Calculated properties

RPBE gives aluminum arsenide (AlAs) in F-43m ([210] tensile deformation with full transverse and shear relaxation) a tensile stress (true) at 15% extension of 11.3 GPa, a tensile stress (true) at 17.5% extension of 12.5 GPa, a tensile stress (true) at 20% extension of 13.4 GPa, a tensile stress (true) at 22.5% extension of 14.0 GPa, a tensile stress (true) at 25% extension of 14.3 GPa and a tensile stress (true) at 26.4% extension of 14.3 GPa.

DFT-HSE06 predicts that a tantalum-on-germanium substitution in zinc-blende Ge0.5Si0.5 (remark: unreliable, as a larger cell changes the relaxation energy greatly) has a reorganization energy for electron capture by the q = 0 defect of 0.11 eV.

PBEsol ΔSCF on r2SCAN+rVV10 geometries gives an O atom (in H5O3Si2; bonded to O and Si; accepting an H bond from O) of the adsorbed product of the step O-SiH2(SiH3)* + O3 → O-SiH(SiH3)(OOOH)* (earlier: Si3H8 binds at O-H and loses SiH3 as SiH4) on silanol-terminated SiO2 (α-cristobalite, (101) face) with 4.9 single ≡Si–OH sites per nm² (θ = 0.61 nm⁻²) (remark: its lab check passed, but had no case like this; the product may have lower forms; less sure, as electrons probably drifted into a level that the hole pulls down) a BE(O 1s) relative to E_vac of the surface prior to adsorption (single-line experimental calibration) of 538.46 eV and a XPS chemical shift of O 1s from the substrate component of 0.52 eV.

ωB97M-V/SMD//B3LYP-D4 gives the second transition state in the aqueous oxidation of the Ge-Si bond of Ge(SiH3)3-SiH3 (a cluster model of SiGe) by H2O2 with NH3 (3 further explicit waters, etchant at 1 mol/L, its parts already together, multistep oxidation; at this point: Ge-Si breaks) a Ge–Si(leaving group) Wiberg bond index of 0.19, an IAO net charge q(Ge) of the central atom of -0.52 e and a charge of the departing Si atom in the intrinsic atomic orbital basis of 0.92 e.

rev-vdW-DF2 predicts that Ti diffusion along the coincidence interface of Ru(0001) with two sheets of graphene (coincidence lattice of 13:16 surface meshes, azimuthal rotation 13.9°, graphene strained by -1% and -1%) (remark: the same calculation in r2SCAN missed its lab check; an idealized interface) has a vacancy-mediated migration barrier of substitutional Ti on Ru sites along [2-1-10], as an Ti–vacancy pair of 2.05 eV and a vacancy-mediated migration barrier of substitutional Ti on Ru sites along [01-10], as an Ti–vacancy pair of 2.05 eV.

HSE06 on r2SCAN geometries predicts that a Zn atom (bonded to 5 O; 2.82 Å from the defect) at an O vacancy holding one H (charge +1; as H on metal; the missing O was bonded to 2 In, 1 Ga and 1 Zn; nearest metals In at 2.0 Å, In at 2.1 Å, Ga at 2.7 Å, Zn at 2.9 Å and Zn at 3.0 Å) in amorphous In-Ga-Zn-O (In:Ga:Zn = 3:2:1) (remark: such values missed their lab check; a learned potential made the glass) has an electric quadrupole interaction constant C_Q(⁶⁷Zn) of 29.1 MHz.

DFT-HSE06 predicts that substitutional vanadium at the Sn site in free-standing monolayer 1T-SnS2 (remark: such sites, shapes and spins missed their lab check) has a total magnetic moment (spin only) in charge state 0 of 1 Bohr magnetons, a nearest-neighbour V–S distance in charge state 0 of 2.27 Å, a Bader partial charge on the V atom, cell charge 0 of 1.73 e, a total magnetic moment (spin only) in charge state -1 of 2 Bohr magnetons, a nearest-neighbour V–S distance in charge state -1 of 2.48 Å and a Bader partial charge on the V atom, cell charge -1 of 1.62 e.

DFT-HSE06 gives Sc/V co-substituted Pca2₁ Hf0.5Zr0.5O2 (Sc on 9.38% of cation sites, V on 9.38% of cation sites) (unstressed, disorder represented by a single Hf13Zr13Sc3V3O64 quasirandom cell) (remark: not checked against measurements) an ε_∞ (mean) of 4.67.

r2SCAN on HSE06 geometries gives an oxygen vacancy neighboring a lithium-on-gallium substitution in monoclinic gallium oxide (charge +2, spin 1, on the Ga site with 4 O at a mean 1.84 Å and the O site with 3 Ga at a mean 1.91 Å, about Cs symmetry, nucleus: Ga with 6 O at 1.92 to 2.06 Å, 2.02 Å from the atom with the most spin, mean of 2 alike) a ∫(ρ↑ − ρ↓) dV over the atom's Voronoi cell of -0.007 electrons.

DFT-PBEsol gives polar orthorhombic (Pca21) HfO2 with Al on 3.12% of the cation sites and P on 3.12% of the cation sites (stress-free, one quasi-random Hf30AlPO64 cell, single domain, axis 1 the long one and 3 along the polarization as counted from fluorite) (remark: not checked against measurements; a more distorted form of the stress-free polar phase is lower) an e33 piezoelectric coefficient of -1.36 C/m2, an e31 piezoelectric coefficient of -2.08 C/m2, an e32 piezoelectric coefficient of -1.61 C/m2, an e15 piezoelectric coefficient of -0.29 C/m2 and an e24 piezoelectric coefficient of 0.78 C/m2.

rev-vdW-DF2 gives H atom transfer from adsorbed AlH2(CH3) to the Al-terminated NiAl(100) surface, leaving AlH(CH3)* a length of the breaking Al-H bond in the transition state of 3.11 Å, a magnitude of the TS imaginary frequency with the slab atoms held fixed of 400 cm^-1, a q_ads(TS), net Bader charge of -1.15 e and a ΔE_ZPE‡ for the forward reaction of -0.07 eV.

DFT-HSE06 predicts that a molybdenum-on-zirconium substitution in monoclinic zirconia in P21/c (charge 0, spin 1, about C1 symmetry, nucleus: O with 1 Mo at 2.02 Å and 2 Zr at 2.07 to 2.17 Å, 2.02 Å from the atom with the most spin) has an isotropic ¹⁷O hyperfine constant A_iso of -1.42 MHz, an electron–nuclear dipolar coupling constant T for ¹⁷O (A∥ = A_iso + 2T) of -2.48 MHz, an e²qQ/h for ¹⁷O of -2.31 MHz, an EFG asymmetry parameter η of 0.73, a ∫(ρ↑ − ρ↓) dV over the atom's Voronoi cell of 0.049 electrons and an atomic p spin population ρ_p (PAW sphere) of 0.015 electrons.